Simulation summary

With r2SCAN shifted to the HSE06 gap, we obtain for hexagonal beryllium sulfide [P63mc, #186] a zero-frequency electronic refractive index of 2.22, a clamped-ion dielectric permittivity ε(∞) of 4.93, a 589 nm refractive index of 2.28, a Δn (long-wavelength limit) of 0.004, an optical anisotropy Δn (589 nm) of 0.004 and an Abbe number of 33.